Simulation summary

- CoCuGa2 (I-4m2): DFT-r2SCAN bulk modulus K 158 GPa
- Au2 Sb1 Sn1 (R-3m, rhombohedral): DFT-PBEsol bulk modulus K 91 GPa
- Cd1 Mg2 S6 Zn3 (P3m1, trigonal): HSEsol computed band gap E_g 1.59 eV
- Rb4SeTe (R-3m): DFT-r2SCAN min. optical phonon freq. at Γ (imag. as negative) 34.69 cm-1, orientation-averaged phonon thermal conductivity at room temperature 1.203 W m-1 K-1, lattice thermal conductivity κ_⊥ (normal to c) at room temperature 1.181 W m-1 K-1, κ_L,c(300 K) 1.246 W m-1 K-1, κ_l,avg (300 K, no isotope scattering) 1.207 W m-1 K-1
- Na2LaBiS4 (P2/m): DFT-PBEsol min. optical phonon freq. at Γ (imag. as negative) 54.10 cm-1, average ε_∞ 6.680, n_∞ (orientational average) 2.584
- C1 F2 N2 Sr2 (P-3m1, trigonal), uniaxially strained by -1% along [1-100]: SevenNet-l3i5 (machine-learned potential) ΔE vs. the undeformed cell 0.351 meV/atom, uniaxial stress (tension positive) -0.642 GPa
- Ti2CuAl3 (R-3m): MACE-MPA-0 (machine-learned potential) ΔE_f -0.38 eV/atom
- Ca1 H6 Zr1 (Fm-3m, cubic): DFT-PBEsol bulk modulus K 29 GPa